r²SCAN+rVV10 predicts that tetragonal MgF2 (100) on cubic RuAl (100) (remark: an idealized interface; this method failed its lab check) has an inverse interface capacitance with relaxed ions of -6.3 m²/F and an added equivalent oxide thickness with relaxed ions of -2.2 Å.